According to rev-vdW-DF2, Rh(Me-amd)(CO)2 adsorbed on Rh(111) precovered with 10.2 O per nm² (1.57 nm² cell, Me-amd: N,N'-dimethylacetamidinate) has a C-C bond length within the adsorbate of 1.48 Å and a longest C-O bond length within the adsorbate of 1.17 Å.
At the rev-vdW-DF2 level, Al(C2H5)2Br* on Al-terminated D0₂₃ (tI16) ZrAl3(110) (remark: some starts fell apart, so it may be short-lived) shows a C-C bond length within the adsorbate of 1.53 Å.